DFT results

YScTe3Se (P-1), temperature: 600, bands: hse06, carriers: electrons, doping: 19 by AMSET without the carriers' screening of phonons (r2SCAN's bands fitted to HSE06's, with spin-orbit coupling) => electron mobility at 600 K (AMSET) 36 cm²/(V s), electron drift mobility along the second-best axis at T = 600 K from AMSET 1 cm²/(V s), fraction of electron scattering due to polar phonons in the pure crystal at 600 K 49 %, polar optical phonon scattering rate of electrons in the pure crystal at 600 K 101.6 per ps, μ_e (n = 10¹⁹ cm⁻³, 600 K, AMSET) 34 cm²/(V s), electrical conductivity at an electron concentration of 10¹⁹ cm⁻³ and 600 K (AMSET) 54 S/cm
InCsSb2As2 (C2221, #20), temperature: 600, bands: hse06, carriers: electrons, doping: 19 by AMSET without the carriers' screening of phonons (r2SCAN's bands fitted to HSE06's, with spin-orbit coupling) => electron mobility at 600 K (AMSET) 27 cm²/(V s), electron drift mobility along the second-best axis at T = 600 K from AMSET 27 cm²/(V s), fraction of electron scattering due to polar phonons in the pure crystal at 600 K 92 %, polar optical phonon scattering rate of electrons in the pure crystal at 600 K 103.6 per ps, μ_e (n = 10¹⁹ cm⁻³, 600 K, AMSET) 23 cm²/(V s), electrical conductivity at an electron concentration of 10¹⁹ cm⁻³ and 600 K (AMSET) 37 S/cm
TlSe-type InTlS2, temperature: 600, bands: hse06, carriers: electrons, doping: 19 by AMSET without the carriers' screening of phonons (r2SCAN's bands fitted to HSE06's, with spin-orbit coupling) => electron mobility at 600 K (AMSET) 11 cm²/(V s), electron drift mobility along the second-best axis at T = 600 K from AMSET 7 cm²/(V s), fraction of electron scattering due to polar phonons in the pure crystal at 600 K 97 %, polar optical phonon scattering rate of electrons in the pure crystal at 600 K 389.1 per ps, μ_e (n = 10¹⁹ cm⁻³, 600 K, AMSET) 11 cm²/(V s), electrical conductivity at an electron concentration of 10¹⁹ cm⁻³ and 600 K (AMSET) 17 S/cm